First-principles data

At the LAK on r²SCAN geometries level, an O atom (bonded to 1 In, 1 Ga and 1 Zn; 2.95 Å from the defect) at interstitial H (charge -1; as H on metal; nearest metals Zn at 1.7 Å, In at 2.1 Å, Zn at 2.9 Å, In at 2.9 Å and Ga at 3.3 Å) in a-InGaZnO<sub>4</sub> at a low density of 4.75 g/cm³ (remark: such values missed their lab check; a learned potential made the glass; usually not the lowest form at this charge) shows a ¹⁷O QCC (C_Q) of 4.28 MHz.